NaMgP [#62]
functional: r2SCAN meta-GGA
crystallographic density D_x: 2.17 g/cc
cohesion energy: 2.82 eV per atom